{"compound": "KSr2Ir", "space_group": "R-3m", "method": "r²SCAN+rVV10", "ω_p (maximum over directions) [eV]": 3.12}